compound  symmetry  system  functional  result
ordered In0.125Ga0.625Sc0.25N  P-42m  -2% uniaxial strain parallel to [001]  DFT-PBEsol  lattice constant a 4.664 Å; lattice constant c 9.177 Å; density 5.535 g/cm³; mean distance to the nearest neighbour 1.985 Å; shortest distance from Ga to its first shell of neighbours 1.953 Å; longest distance from Ga to its first shell of neighbours 1.967 Å
Al2PN  R3m  -  PET-OMat-S (machine-learned potential)  volume 15.2 Å³ per atom
CuCdB4H16  Cmm2  -  DFT-PBEsol  density of states within about 0.4 eV of the Fermi level 0.147 states/eV per atom
B1 strontia  -  -  DFT-PBEsol  hole mass (harmonic mean over directions) 0.802 m_e